| crystal | space group | system | method | remark | result |
|---|---|---|---|---|---|
| (110) surface of MgF2 | - | reaction Mg(dmae)2* → Mg vacancy + Mg(dmae)2(g) (dmae = 2-dimethylaminoethoxide) at a top Mg atom (originally bonded to 5 F), 1.58 nm² cell | r²SCAN+rVV10 | not checked against measurements; a state may be metastable | desorption energy of the etch product 6.42 eV |
| Ni | Fm-3m | Br in an interstitial position, ferromagnetic, under 1 bar each of HBr and H2, if no compound forms | RPBE | not checked against measurements; the small cell strains the interstitial, raising its energy | log10 of the solubility in Br atoms per host atom (100 °C) -95.7; log10 of the solubility in Br atoms per host atom (400 °C) -55.1; log10 of the solubility in Br atoms per host atom (800 °C) -36.1 |
| substitutional F on the O site in amorphous Ga-Zn-O (Ga:Zn = 1:2) | - | - | HISS | a learned potential made the glass; not checked against measurements; a lower hop is often missed; one hop doesn't show how mobile it is; the sites that gave a value needn't be typical | standard deviation over sites of the lowest single-hop barrier (charge +1, F moves to another place) 0.47 eV |
| CdI2-type HfS2 | - | Au atom occupying a Hf lattice site | DD-RSH-CAM | this charge state isn't settled | distance from the Au atom to its nearest neighbour, S (charge +1) 2.44 Å; displacement of the Au atom from the lattice site (charge +1) 0.02 Å; distance from the Au atom to its nearest neighbour, S (charge 0) 2.42 Å; displacement of the Au atom from the lattice site (charge 0) 0.00 Å; distance from the Au atom to its nearest neighbour, S (charge -1) 2.40 Å; displacement of the Au atom from the lattice site (charge -1) 0.00 Å |
| H2O2 adsorbed on α-cristobalite SiO2(101) with 4.9 F per nm² | - | coverage 0.61 per nm², intact | rev-vdW-DF2//r²SCAN+rVV10 | not checked against measurements | adsorption energy (negative if bound) -0.32 eV |
| monoclinic ZrO2 | P21/c | F on O's site next to Sc on Zr's site, in its lowest form at each charge | HSEsol | not checked against measurements | relaxation volume (charge +1, Fermi level at the valence band top) -1.0 Å³; relaxation volume (charge +1, Fermi level at the conduction band bottom) 0.1 Å³ |
| the gas-phase protolysis Pt(CH3)3Cp + HBr → Pt(CH3)3Br + CpH | - | - | ωB97X-D3(BJ) | - | activation entropy at 298 K and 1 bar (from separated reactants, singlet path) -153.5 J/(mol K); zero-point contribution to the activation enthalpy (from separated reactants, singlet path) 2.7 kJ/mol |
| 4H-SiC | P63mc | Cl on C's site next to Ti on Si's site, 4H polytype, charge 0, spin 1/2, on the quasi-cubic site of C and the quasi-cubic site of Si, about Cs symmetry, nucleus: Si with 4 C at 1.84 to 1.94 Å, 2.7 Å from the atom with the most spin, mean of 2 alike | r²SCAN on HSE06 geometries | the ground state is unsure; the isotropic part lacks core polarization | isotropic ²⁹Si hyperfine coupling a -25.2 MHz; axial ²⁹Si hyperfine coupling b (A∥ = a + 2b) -1.19 MHz |
| GaN | - | Be-Mn pair (Be(i)–Mn(Ga)), in its lowest form at each charge | HSE06 hybrid DFT | the pair may not be bound; not checked against measurements | lowest principal value of the elastic dipole (positive if it expands the crystal) (charge +3, Fermi level at the valence band top) 6.6 eV; middle principal value of the elastic dipole (positive if it expands the crystal) (charge +3, Fermi level at the valence band top) 9.2 eV; highest principal value of the elastic dipole (positive if it expands the crystal) (charge +3, Fermi level at the valence band top) 15.3 eV |
| vacuum-separated Hf0.5Zr0.5O2 (001) slab containing 6 cation layers and constructed from the monoclinic structure (space group P21/c) | - | Hf and Zr in alternate planes, 2×1 cell, bare, doped with 1 Ti for Hf per 53 Å² cell, dopants in the middle layers | r²SCAN+rVV10 | not checked against measurements | mean effective coordination number of Ti 5.2; mean bond length of Ti 1.953 Å; mean Bader charge of Ti 2.34 e; mean change in the bond vectors far from the dopants 0.03 Å |
| non-crystalline Ga-Zn oxide of metal composition Ga:Zn = 1:1 | - | H atom (neighbours Ga at 1.59 Å (which has 3 O), Zn at 2.18 Å (3 O); nearest O at 2.81 and 2.85 Å) at an O vacancy holding one H (charge -1; as H on metal; the missing O was bonded to 2 Ga and 1 Zn; nearest metals Ga at 1.9 Å, Zn at 2.1 Å, Ga at 2.6 Å, Zn at 3.0 Å and Zn at 3.1 Å) | LAK on r²SCAN geometries | such values missed their lab check, which had only other elements; a learned potential made the glass; metals trap two of the electrons | quadrupole coupling C_Q of ²H 0.073 MHz; field-gradient asymmetry η 0.08 |
| cubic Y2O3 | Ia-3 | Y vacancy defect, on the Y site with 6 O neighbours at a mean 2.28 Å, net spin 1 μB at charge 0 and 0 μB at charge -1 | r2SCAN meta-GGA | one charge is never the lowest (negative U); the host also self-traps holes; from an extrapolated curve; such barriers missed their lab check, and real ones can be far lower | classical capture barrier from the configuration-coordinate curves (hole capture at charge -1) 0.02 eV |